Calculated properties

GaN(10-10) slab with 3.0 HBr per nm² adsorbed on its originally bare surface, periodic surface cell, 0.99 nm² in area
functional: HSE06//r2SCAN+rVV10
HOMO level of the slab's upper half relative to vacuum: -7.38 eV
E_LUMO − E_vac for the upper half of the slab: -3.64 eV

initially bare tetragonal SrTiO3(001), TiO2-ended, after adsorbing 9.9 HF per nm², 1.21 nm² cell
functional: r2SCAN+rVV10
remark: a rebuilt layer, which a real surface needn't reach
HOMO level of the slab's upper half relative to vacuum: -7.33 eV
E_LUMO − E_vac for the upper half of the slab: -4.99 eV

reconstructed α-cristobalite SiO2(101) with NH2, after adsorbing 0.6 HF per nm², periodic surface cell, 1.63 nm² in area
functional: HSE06//r2SCAN+rVV10
remark: the surface is metastable, as it has a lower form
HOMO level of the slab's upper half relative to vacuum: -6.58 eV
E_LUMO − E_vac for the upper half of the slab: -0.64 eV

0.8 HCl nm⁻² on initially bare hexagonal La2O3(0001), periodic surface cell, 1.20 nm² in area
functional: r2SCAN+rVV10
HOMO level of the slab's upper half relative to vacuum: -6.08 eV
E_LUMO − E_vac for the upper half of the slab: -1.81 eV

initially bare GaAs(110), after adsorbing 1.5 Br per nm², 1.35 nm² cell
functional: HSE06//r2SCAN+rVV10
remark: r2SCAN+rVV10 missed its lab check on level shifts
HOMO level of the slab's upper half relative to vacuum: -5.73 eV
E_LUMO − E_vac for the upper half of the slab: -4.24 eV

HF-exposed β-Si3N4(0001) with 6.0 OH/nm² and 6.0 NH/nm², after 2.7 HF/nm² had adsorbed, periodic surface cell, 1.50 nm² in area
functional: HSE06//r2SCAN+rVV10
remark: a rebuilt layer, which a real surface needn't reach; the starting surface has a lower form
HOMO level of the slab's upper half relative to vacuum: -6.08 eV
E_LUMO − E_vac for the upper half of the slab: -0.83 eV

Si(111) surface with every top-layer Si capped by one OH, after 7.8 OH per nm² are exchanged for Cl, periodic surface cell, 1.15 nm² in area
functional: r2SCAN+rVV10
remark: this method missed its lab check on level shifts
HOMO level of the slab's upper half relative to vacuum: -5.92 eV
E_LUMO − E_vac for the upper half of the slab: -4.73 eV

fluorinated rutile GeO2(110) surface with 5.6 terminal and 5.6 bridging F atoms per nm², in which 1.9 O atoms per nm² are then each replaced by 2 F, periodic surface cell, 1.07 nm² in area
functional: r2SCAN+rVV10
remark: a rebuilt layer, which a real surface needn't reach; sensitive to the slab's thickness
HOMO level of the slab's upper half relative to vacuum: -9.81 eV
E_LUMO − E_vac for the upper half of the slab: -6.95 eV